{"formula": "Ru(0001) covered by a quarter monolayer of hcp-hollow O in a (2×2) structure", "case": "gain peak (mostly the antisymmetric deformation of CH3 bonded to N; the highest in wavenumber of 3 such) in the infrared difference spectrum (after less before, reacting groups only, field normal to the surface, 20 cm-1 line width) of the step Hf(NMe2)4 → Hf(NMe2)3* + NMe2*, supercell cross-section 1.0 nm²", "xc": "r²SCAN+rVV10", "remark": "not checked against measurements; the product may have lower forms", "infrared intensity gained (per cell, as that of one line of the same height) [km/mol]": 5.8}